Computed values

Formula  Space group  Case  Method  Isotropic ¹⁷O hyperfine coupling a [MHz]  Axial ¹⁷O hyperfine coupling b (A∥ = a + 2b) [MHz]  Quadrupole coupling eQVzz/h of ¹⁷O [MHz]  Net spin on the atom (in its Voronoi cell) [electrons]
ordered Hf₀.₅Zr₀.₅O₂  Pc  defect pair of a nitrogen dopant on an oxygen site and an yttrium dopant on a hafnium site, polar orthorhombic phase, Hf and Zr in alternate (001) planes, charge +3, spin 1/2, on the O site with 2 Hf and 1 Zr at a mean 2.11 Å, about C1 symmetry, nucleus: O with 1 N at 1.35 Å, 1 Hf at 2.23 Å, 1 Zr at 2.34 Å and 1 Y at 2.45 Å, 1.35 Å from the atom with the most spin  PBEsol on HSE06 geometries  -10.3  -23.3  -11.2  0.136